Simulation summary

Calculations on the aqueous conversion of [VO2(C2H4O2)2(H2O)2]⁺ (distorted octahedral, singlet, ligand bound by 2 carboxyl O, protonated at carboxyl O ×2) to [VO2(C2H4O2)2(H2O)]⁺ (trigonal bipyramidal, singlet, ligand bound by 2 carboxyl O, protonated at carboxyl O ×2) (balanced by liquid water; ligand, in any protonation state: acetate) with PBE0-D3(BJ)/SMD//B3LYP-D4 with no outer waters (remark: not checked against measurements) yield a ΔG° at 25 °C of 2.9 kJ/mol. Calculations on the aqueous conversion of [Ti(C3H2O4)2(OH)2]²⁻ (octahedral, singlet, ligand bound by 4 carboxyl O) to [TiO(C3H2O4)2]²⁻ (square pyramidal, singlet, ligand bound by 4 carboxyl O) (balanced by liquid water; ligand, in any protonation state: malonate) with r²SCAN-D4/SMD//B3LYP-D4 with no outer waters (remark: not checked against measurements) yield a ΔG° at 25 °C of 10.0 kJ/mol.